Simulation summary

| Crystal | Space group | System | Method | E<sub>rel</sub> (reference: C2/m ordering, 48% unlike pairs) [meV/atom] |
|---|---|---|---|---|
| monoclinic N7 Nb2 Ti5 | C2/m | C2/m site ordering, fraction of unlike pairs = 33% | GFN1-xTB (tight binding) | 20.26 |